Computed values

Formula	Space group	Theory	Result
Cu2Sc3Zn	P4/mmm	HSE06	elastic constant C33 121.6 GPa; elastic constant C44 59.14 GPa; Poisson's ratio (Voigt–Reuss–Hill average) 0.259; polycrystalline longitudinal sound velocity 5.429 km s⁻¹; polycrystalline transverse sound velocity 3.096 km s⁻¹; elastic Debye temperature θD 391.6 K
NbSc2Si2V	P-4m2	PBEsol	volume per atom 17 Å³ per atom